| Crystal | Symmetry | Theory | Result |
|---|---|---|---|
| Ge1 Mo2 Si7 Ta2 | P4mm | PET-MAD-S 1.6 (machine-learned potential) | polycrystalline shear modulus in the Voigt-Reuss-Hill approximation 156.7 GPa; Young's modulus (Voigt–Reuss–Hill average) 360.4 GPa; C11 312.5 GPa; C12 116.4 GPa; C13 65.21 GPa; C33 429.8 GPa |
| As1 Ga3 P1 Sb1 | Imm2 | PET-MAD-S 1.6 (machine-learned potential) | polycrystalline shear modulus in the Voigt-Reuss-Hill approximation 39.78 GPa; Young's modulus (Voigt–Reuss–Hill average) 98.31 GPa; VRH Poisson's ratio 0.236; estimated Vickers hardness (empirical correlation) 6.008 GPa; longitudinal acoustic velocity (polycrystalline average) 4.759 km/s; isotropic aggregate VS 2.799 km/s |